Computed values

Within transition-state theory on rev-vdW-DF2//r2SCAN+rVV10, the reaction O-[C3H9Si]* + Ru(acac)3 → O-Ru(acac)2* + [C3H9Si]acac (Ru(acac)3 = tris(acetylacetonato)ruthenium) at a full inhibitor layer of (dimethylamino)trimethylsilane (bound by SiMe3(NMe2) + H* → SiC3H9* + C2H7N; 2.8 per nm²), less one molecule per cell, on amorphous SiO2 with 4.1 OH per nm² (1.45 nm² cell, gas at 10 Pa) (remark: not checked against measurements; a higher saddle may lie on the way; crowded by its periodic images; one patch of a glass that a learned potential made; the slab has a lower form; with estimated vibrations) is found to have a log10 of the site-normalised net rate (s⁻¹) at 150 °C, parallel reactions not considered of -38.4, a log10 of the site-normalised net rate (s⁻¹) at 250 °C, parallel reactions not considered of -32.0 and a log10 of the site-normalised net rate (s⁻¹) at 350 °C, parallel reactions not considered of -27.5.

The reaction C6H5* + H2O → C6H6 + OH* at a full inhibitor layer of C6H6 (bound by C6H6 → C6H5* + ½ H2; 2.7 per nm²) on bare W(110) (1.48 nm² cell, gas at 10 Pa) was studied in transition-state theory on r2SCAN+rVV10 (remark: this method missed its lab check on layers' densities and losses; includes a rearrangement of the surface; the loss may only thin the layer), where its log10 of the site-normalised net rate (s⁻¹) at 150 °C, parallel reactions not considered equals -2.8, its log10 of the site-normalised net rate (s⁻¹) at 250 °C, parallel reactions not considered equals -1.3, its log10 of the site-normalised net rate (s⁻¹) at 350 °C, parallel reactions not considered equals -0.2 and its log10 of the site-normalised net rate (s⁻¹) at 450 °C, parallel reactions not considered equals 0.5.

Within transition-state theory on rev-vdW-DF2//r2SCAN+rVV10, the reaction MoO2Br* + H2 → MoHOBr(OH)* on amorphous WO3 with 4.1 OH per nm² (a model of tungsten's native oxide) on which MoO2Br2 has reacted with a surface O-H* to give O-MoO2Br* and HBr (lateral cell area 1.46 nm², under 10 Pa of gas) (remark: not checked against measurements; one patch of a glass that a learned potential made; the product can fall back, so it assumes a further step that takes 1 s; with estimated vibrations) is found to have a log10 of the site-normalised net rate (s⁻¹) at 150 °C, parallel reactions not considered of -16.1, a log10 of the site-normalised net rate (s⁻¹) at 250 °C, parallel reactions not considered of -15.2, a log10 of the site-normalised net rate (s⁻¹) at 350 °C, parallel reactions not considered of -14.7 and a log10 of the site-normalised net rate (s⁻¹) at 450 °C, parallel reactions not considered of -14.3.

The reaction TiBr4 → TiBr3* + Br* at a full inhibitor layer of (dimethylamino)trimethylsilane (bound by SiMe3(NMe2) → SiC5H14N* + ½ H2; 1.9 per nm²), less one molecule per cell, on bare ruthenium(0001) (lateral cell area 1.57 nm², under 10 Pa of gas) was studied in transition-state theory on optB88-vdW//r2SCAN+rVV10 (remark: not checked against measurements; an unconfirmed saddle; other bonds change too; the inhibitors move aside, over an unknown barrier; the product can fall back, so it assumes a further step that takes 1 s; with estimated vibrations), where its log10 of the site-normalised net rate (s⁻¹) at 250 °C, parallel reactions not considered equals -1.9, its log10 of the site-normalised net rate (s⁻¹) at 400 °C, parallel reactions not considered equals -1.4 and its log10 of the site-normalised net rate (s⁻¹) at 550 °C, parallel reactions not considered equals -1.0.

Within transition-state theory on rev-vdW-DF2//r2SCAN+rVV10, the reaction [C6H6N]* + TiI4 → I* + [C6H6N]TiI3* at a full inhibitor layer of aniline (bound by aniline → C6H6N* + ½ H2; 4.5 per nm²) on clean (100) surface of TiN (lateral cell area 1.78 nm², under 10 Pa of gas) (remark: not checked against measurements; a higher saddle may lie on the way; a product has no bond to the surface, and might desorb; from a constrained structure, not a true saddle; other bonds change too; the product can fall back, so it assumes a further step that takes 1 s; with estimated vibrations) is found to have a log10 of the site-normalised net rate (s⁻¹) at 250 °C, parallel reactions not considered of -21.2, a log10 of the site-normalised net rate (s⁻¹) at 400 °C, parallel reactions not considered of -16.9 and a log10 of the site-normalised net rate (s⁻¹) at 550 °C, parallel reactions not considered of -15.7.

The reaction [C3H4F3S]* + HfCl4 → Cl* + [C3H4F3S]HfCl3 at a full inhibitor layer of CF3C2H4SH (bound by CF3C2H4SH + OH* → C3H4SF3* + H2O; 3.3 per nm²) on amorphous HfO2 surface bearing 6.7 OH groups per nm² (lateral cell area 1.19 nm², under 10 Pa of gas) was studied in transition-state theory on r2SCAN+rVV10 (remark: not checked against measurements; from a constrained structure, not a true saddle; in the adsorbed product the ligand only bridges to the surface; one patch of a glass that a learned potential made; the constraint may raise the top; the products lie above the transition state; the separated products may be too high; with estimated vibrations), where its log10 of the site-normalised net rate (s⁻¹) at 150 °C, parallel reactions not considered equals 2.3, its log10 of the site-normalised net rate (s⁻¹) at 250 °C, parallel reactions not considered equals 2.9 and its log10 of the site-normalised net rate (s⁻¹) at 350 °C, parallel reactions not considered equals 2.3.

The reaction RuO3(OH)* + H2 → RuHO2(OH)2* on disordered RuO2 layer on Ru(0001), with 3.8 OH per nm² (a model of ruthenium's native oxide), carrying the product of O-H* + RuO4 → O-RuO3(OH)* (1.57 nm² cell, gas at 10 Pa) was studied in transition-state theory on rev-vdW-DF2//r2SCAN+rVV10 (remark: not checked against measurements; its electronic state is in doubt; one patch of a glass that a learned potential made; the product can fall back, so it assumes a further step that takes 1 s; the reference surface relaxed to a lower form; the surface rearranged as it relaxed; with estimated vibrations), where its log10 of the site-normalised net rate (s⁻¹) at 150 °C, parallel reactions not considered equals -9.8, its log10 of the site-normalised net rate (s⁻¹) at 250 °C, parallel reactions not considered equals -9.5, its log10 of the site-normalised net rate (s⁻¹) at 350 °C, parallel reactions not considered equals -9.6 and its log10 of the site-normalised net rate (s⁻¹) at 450 °C, parallel reactions not considered equals -9.7.

The reaction Ru(EtCp)(NC4H4) → Ru(EtCp)* + NC4H4* (Ru(EtCp)(NC4H4) = (ethylcyclopentadienyl)(pyrrolyl)ruthenium) on bare cubic TaN(100), distorted (1.54 nm² cell, gas at 10 Pa) was studied in transition-state theory on optB88-vdW//r2SCAN+rVV10 (remark: r2SCAN+rVV10 missed its lab check on sticking probabilities; a higher saddle may lie on the way; a structure isn't fully relaxed; its electronic state is in doubt; the adsorbed molecule has a nearly broken bond; the ideal slab's distortion is peculiar to this cell; the product can fall back, so it assumes a further step that takes 1 s), where its log10 of the site-normalised net rate (s⁻¹) at 150 °C, parallel reactions not considered equals 3.9, its log10 of the site-normalised net rate (s⁻¹) at 250 °C, parallel reactions not considered equals 3.3, its log10 of the site-normalised net rate (s⁻¹) at 350 °C, parallel reactions not considered equals 2.8 and its log10 of the site-normalised net rate (s⁻¹) at 450 °C, parallel reactions not considered equals 2.4.

The reaction TiBr4 → TiBr3* + Br* at a full inhibitor layer of aniline (bound by aniline → C6H6N* + ½ H2; 5.4 per nm²) on bare copper(111) (lateral cell area 1.48 nm², under 10 Pa of gas) was studied in transition-state theory on optB88-vdW//r2SCAN+rVV10 (remark: not checked against measurements; a surface atom is drawn up, over an unknown barrier; from a constrained structure, not a true saddle; includes a rearrangement of the surface; the inhibitors move aside, over an unknown barrier; the product can fall back, so it assumes a further step that takes 1 s; the top may be a constrained point on the way into the layer; the top of the way in, as none of the reaction's own was located; with estimated vibrations), where its log10 of the site-normalised net rate (s⁻¹) at 250 °C, parallel reactions not considered equals -25.2, its log10 of the site-normalised net rate (s⁻¹) at 400 °C, parallel reactions not considered equals -19.6 and its log10 of the site-normalised net rate (s⁻¹) at 550 °C, parallel reactions not considered equals -16.0.

The reaction [C3H4F3S]* + MoO2Cl2 → Cl* + [C3H4F3S]MoO2Cl at a full inhibitor layer of CF3C2H4SH (bound by CF3C2H4SH → C3H4SF3* + ½ H2; 5.9 per nm²) on bare molybdenum(110) (lateral cell area 1.54 nm², under 10 Pa of gas) was studied in transition-state theory on r2SCAN+rVV10 (remark: not checked against measurements; from a constrained structure, not a true saddle; the top may be a constrained point on the way into the layer; with estimated vibrations), where its log10 of the site-normalised net rate (s⁻¹) at 250 °C, parallel reactions not considered equals -30.6, its log10 of the site-normalised net rate (s⁻¹) at 400 °C, parallel reactions not considered equals -23.9 and its log10 of the site-normalised net rate (s⁻¹) at 550 °C, parallel reactions not considered equals -19.7.

The reaction N-H* + Ru(EtCp)(NC4H4) → N-Ru(EtCp)* + pyrrole (Ru(EtCp)(NC4H4) = (ethylcyclopentadienyl)(pyrrolyl)ruthenium) on amorphous Si3N4 with 4.3 NH2 and 4.3 NH per nm² (1.16 nm² cell, gas at 10 Pa) was studied in transition-state theory on ωB97M-V//r2SCAN+rVV10 (remark: r2SCAN+rVV10 missed its lab check on sticking probabilities; an upper limit; its edge-sharing tetrahedra may be unusually reactive; one patch of a glass that a learned potential made; the slab has a lower form), where its log10 of the site-normalised net rate (s⁻¹) at 150 °C, parallel reactions not considered equals -7.6, its log10 of the site-normalised net rate (s⁻¹) at 250 °C, parallel reactions not considered equals -6.5, its log10 of the site-normalised net rate (s⁻¹) at 350 °C, parallel reactions not considered equals -5.7 and its log10 of the site-normalised net rate (s⁻¹) at 450 °C, parallel reactions not considered equals -5.1.

Within transition-state theory on r2SCAN+rVV10, the reaction MoH(C5H5)2* + H2 → MoH2(C5H5)* + CpH on amorphous TiO2 with 4.1 OH per nm² after the reaction O-H* + MoCp2H2 → O-MoH(C5H5)2* + H2 (lateral cell area 1.46 nm², under 10 Pa of gas) (remark: not checked against measurements; a lower path may exist; one patch of a glass that a learned potential made; the adsorbed and transition states count from slightly different forms of the surface; the reference surface relaxed to a lower form; the surface rearranged as it relaxed; with estimated vibrations) is found to have a log10 of the site-normalised net rate (s⁻¹) at 150 °C, parallel reactions not considered of -16.4, a log10 of the site-normalised net rate (s⁻¹) at 250 °C, parallel reactions not considered of -12.8, a log10 of the site-normalised net rate (s⁻¹) at 350 °C, parallel reactions not considered of -10.4 and a log10 of the site-normalised net rate (s⁻¹) at 450 °C, parallel reactions not considered of -8.6.

The reaction RuCp2 → Ru(C5H5)* + C5H5* (RuCp2 = bis(cyclopentadienyl)ruthenium) on hydroxylated wurtzite ZnO(0001) (5.6 bridging OH/nm²) (lateral cell area 1.08 nm², under 10 Pa of gas) was studied in transition-state theory on rev-vdW-DF2//r2SCAN+rVV10 (remark: this method missed its lab check on sticking probabilities; crowded by its periodic images; from a constrained structure, not a true saddle; the polar slab has an unscreened field; the product can fall back, so it assumes a further step that takes 1 s; with estimated vibrations), where its log10 of the site-normalised net rate (s⁻¹) at 150 °C, parallel reactions not considered equals -23.5, its log10 of the site-normalised net rate (s⁻¹) at 250 °C, parallel reactions not considered equals -21.6, its log10 of the site-normalised net rate (s⁻¹) at 350 °C, parallel reactions not considered equals -20.3 and its log10 of the site-normalised net rate (s⁻¹) at 450 °C, parallel reactions not considered equals -19.4.

Within transition-state theory on rev-vdW-DF2//r2SCAN+rVV10, the reaction Mo(CO)6 → MoC6O6(NH2)* (in which the surface's Si-N bond parts, with what it took from the surface in brackets) on Si(100)-2×1 fully covered by H–Si–Si–NH2 dimers with the same orientation along the row (lateral cell area 1.18 nm², under 10 Pa of gas) (remark: this method missed its lab check on sticking probabilities; the product can fall back, so it assumes a further step that takes 1 s; with estimated vibrations) is found to have a log10 of the site-normalised net rate (s⁻¹) at 150 °C, parallel reactions not considered of -14.0, a log10 of the site-normalised net rate (s⁻¹) at 250 °C, parallel reactions not considered of -14.3, a log10 of the site-normalised net rate (s⁻¹) at 350 °C, parallel reactions not considered of -14.5 and a log10 of the site-normalised net rate (s⁻¹) at 450 °C, parallel reactions not considered of -14.7.

Within transition-state theory on HSE06-D3(BJ)//r2SCAN+rVV10, the reaction Ru(cymene)(chd·H)* + H2 → Ru(chd·H)(H2)* + cymene (with the co-reactant's H-H bond parted) on AlN(0001), with NH2 on three in four of the top Al atoms and NH3 on the rest, carrying the product of N-H* + Ru(cymene)(chd) → N-Ru(cymene)(chd·H)* (lateral cell area 1.00 nm², under 10 Pa of gas) (remark: not checked against measurements; a lower path may exist; crowded by its periodic images; the ligand could probably leave far faster unaided; the polar slab has an unscreened field; the precursor's own reaction is doubtful; the reference surface relaxed to a lower form) is found to have a log10 of the site-normalised net rate (s⁻¹) at 150 °C, parallel reactions not considered of 5.0, a log10 of the site-normalised net rate (s⁻¹) at 250 °C, parallel reactions not considered of 4.9, a log10 of the site-normalised net rate (s⁻¹) at 350 °C, parallel reactions not considered of 4.9 and a log10 of the site-normalised net rate (s⁻¹) at 450 °C, parallel reactions not considered of 4.9.

Within transition-state theory on HSE06-D3(BJ)//r2SCAN+rVV10, the reaction O-[C3H9Si]* + WOCl4 → O-WOCl3* + [C3H9Si]Cl at a full inhibitor layer of (dimethylamino)trimethylsilane (bound by SiMe3(NMe2) + H* → SiC3H9* + C2H7N; 2.7 per nm²), less one molecule per cell, on amorphous Al2O3 with 7.2 OH per nm² (1.11 nm² cell, gas at 10 Pa) (remark: not checked against measurements; one patch of a glass that a learned potential made; the slab has a lower form; with estimated vibrations) is found to have a log10 of the site-normalised net rate (s⁻¹) at 250 °C, parallel reactions not considered of -1.1, a log10 of the site-normalised net rate (s⁻¹) at 400 °C, parallel reactions not considered of -0.1 and a log10 of the site-normalised net rate (s⁻¹) at 550 °C, parallel reactions not considered of -0.2.

The reaction C2H5O* + H2 → EtOH + H* at a full inhibitor layer of ethanol (bound by EtOH + OH* → C2H5O* + H2O; 3.4 per nm²) on amorphous MoO3 surface bearing 4.1 OH groups per square nanometer, a model of the native oxide on Mo metal (lateral cell area 1.46 nm², under 10 Pa of gas) was studied in transition-state theory on HSE06-D3(BJ)//r2SCAN+rVV10 (remark: r2SCAN+rVV10 missed its lab check on layers' densities and losses; one patch of a glass that a learned potential made; the loss may only thin the layer), where its log10 of the site-normalised net rate (s⁻¹) at 150 °C, parallel reactions not considered equals -16.7, its log10 of the site-normalised net rate (s⁻¹) at 250 °C, parallel reactions not considered equals -13.1, its log10 of the site-normalised net rate (s⁻¹) at 350 °C, parallel reactions not considered equals -10.6 and its log10 of the site-normalised net rate (s⁻¹) at 450 °C, parallel reactions not considered equals -8.9.

The reaction MoO2Br* + H2 → MoHO2* + HBr on amorphous Ta2O5 with 4.7 OH nm⁻² after the reaction O-H* + MoO2Br2 → O-MoO2Br* + HBr (lateral cell area 1.27 nm², under 10 Pa of gas) was studied in transition-state theory on ωB97M-V//r2SCAN+rVV10 (remark: not checked against measurements; one patch of a glass that a learned potential made; the adsorbed and transition states count from slightly different forms of the surface; the precursor's own reaction is doubtful; the slab has a lower form), where its log10 of the site-normalised net rate (s⁻¹) at 150 °C, parallel reactions not considered equals -16.7, its log10 of the site-normalised net rate (s⁻¹) at 250 °C, parallel reactions not considered equals -13.0, its log10 of the site-normalised net rate (s⁻¹) at 350 °C, parallel reactions not considered equals -10.5 and its log10 of the site-normalised net rate (s⁻¹) at 450 °C, parallel reactions not considered equals -8.7.

Within transition-state theory on optB88-vdW//r2SCAN+rVV10, the reaction [C6H6N]* + MoO2Cl2 → Cl* + [C6H6N]MoO2Cl at a full inhibitor layer of aniline (bound by aniline → C6H6N* + ½ H2; 4.3 per nm²) on clean (110) surface of NiAl (lateral cell area 0.92 nm², under 10 Pa of gas) (remark: not checked against measurements; from a constrained structure, not a true saddle; the top may be a constrained point on the way into the layer; with estimated vibrations) is found to have a log10 of the site-normalised net rate (s⁻¹) at 250 °C, parallel reactions not considered of -11.0, a log10 of the site-normalised net rate (s⁻¹) at 400 °C, parallel reactions not considered of -8.8 and a log10 of the site-normalised net rate (s⁻¹) at 550 °C, parallel reactions not considered of -7.3.